At the r²SCAN+rVV10 level, Hg3SnTe2F6 [P-3m1] shows a minimum tin–fluorine bond distance d_min of 1.98 Å and a minimum mercury–tellurium bond distance d_min of 2.66 Å.

According to r²SCAN, tetragonal Sc-Rh compound Sc8Rh [I4/mmm] has a minimum scandium–rhodium bond distance d_min of 2.84 Å and a shortest Sc–Sc bond length of 3.06 Å.

At the r²SCAN+U level, tetragonal lanthanum yttrium molybdenum oxide LaYMo2O8 [I-4] shows a minimum molybdenum–oxygen bond distance d_min of 1.85 Å, a minimum yttrium–oxygen bond distance d_min of 2.35 Å and a minimum lanthanum–oxygen bond distance d_min of 2.44 Å.

At the r²SCAN level, CrPd15Cu4 [P4/mmm] shows a minimum palladium–copper bond distance d_min of 2.71 Å, a shortest Pd–Pd bond length of 2.71 Å and a minimum chromium–palladium bond distance d_min of 2.72 Å.